With r2SCAN meta-GGA, we obtain for a freestanding 1.14 nm thick membrane with (100) surface orientation, made of metallic rhodium (Rh) (Fm-3m) (6 atomic planes, ordered array of 6.9 O adatoms per nm² on the upper surface) an O height above the topmost atom of the film of 1.01 Å and a shortest O–Rh adsorbate–substrate distance of 2.15 Å.